Computed values

## bare (111)-oriented aluminum surface, Co atom (in C11H10Co2O5; bonded to 5 C, and to Al of the surface) of the adsorbed product of the step CCTBA → CO* + C11H10Co2O5* (CCTBA dissociates at its Co-C bond), coverage 0.91 per nm²
PBEsol ΔSCF on r²SCAN+rVV10 geometries results
remark: not checked against measurements; the product may have lower forms; less sure for a transition metal in a compound
core-level Co 2p3/2 binding-energy shift (relative to Co bonded to 5 C and Co in gaseous CCTBA, after adding the adsorbate-free surface's work function): -2.34 eV